DFT results

dissociation of adsorbed AlH2(N(CH3)2) into adsorbed AlH(N(CH3)2) and an adsorbed H atom on the (110) surface of Mo by rev-vdW-DF2 (remark: this method puts whole depositions too far uphill; a bond is so stretched that an adsorbate may be little more than its pieces) => ΔE_rxn (species adsorbed separately) -0.21 eV
gaseous Mg(SH)⁺, singlet, cation of: (sulfanyl)magnesium by ωB97X-D3(BJ) => vibrational zero-point energy 0.238 eV
bare, unpassivated amorphous InGaZnO4, surface O atom (bonded to 2 Ga, and to Al of the adsorbate; 0.4 Å below the adsorbate-free surface's top heavy atom) beside intact adsorbed AlMe2Cl, at a coverage of 0.86/nm² by PBEsol ΔSCF on r2SCAN+rVV10 geometries (remark: its lab check passed, but had no case like this; one small patch, and a learned potential made the glass; at best metastable, as a reacted form is lower) => O 1s XPS binding energy referred to the vacuum level of the surface before adsorption and calibrated to a single measured peak 537.33 eV, O 1s core-level shift with respect to the substrate line 1.25 eV
gaseous Si(OtBu), name: (tert-butoxo)silicon by CCSD(T)//ωB97X-D3(BJ) (remark: not checked against measurements) => IE_v 6.33 eV, adiabatic ionisation potential (AIP) 5.86 eV, vertical electron affinity (VEA) 0.24 eV, EA_ad 0.42 eV, VDE of the anion 0.54 eV
the third intermediate in the aqueous cleavage of the Si-N bond of SiF3-NHSiH3 (a cluster model of silicon nitride) by HF, 3 further explicit waters, etchant at 1 mol/L, associative path; at this point: adduct by ωB97M-V/SMD//B3LYP-D4 => Wiberg bond index (WBI) for the Si-N bond to the departing group 0.44, intrinsic atomic orbital partial charge on the central silicon atom 1.99 e, net atomic charge of the leaving N from IAO population analysis -0.94 e, Wiberg bond order of the new Si–O bond 0.40
elemental silicon, O-S pair (O_i–S_Si), C1-symmetric defect with net charge +1 by HSE06 at r2SCAN's lattice => average O–Si bond length (2 bonds of the defect O, 64-site supercell, single k-point) 1.616 angstrom, average S–Si bond length (2 bonds of the defect S, 64-site supercell, single k-point) 2.275 angstrom
ZrCp2Cl2 adsorbed on bare Cu(111), coverage 1.14 × 10¹⁴ cm⁻², molecular state by r2SCAN+rVV10 (remark: this method missed its lab check) => adsorption energy (negative if bound) -1.16 eV
copper dialuminide (I4/mcm, No. 140), freestanding 1.41-nm-thick (110)-oriented thin film, atomic layers: 13, termination: Al on both faces, as-cut spacing to next Al layer: 1.35 Å by PBEsol on rescaled r2SCAN geometries (remark: this method missed its lab check on elements' work functions) => WF 4.38 eV